{"formula": "In2Se", "sg": "P-3m1", "xc": "r2SCAN+D4", "formation energy [eV per atom]": -0.39}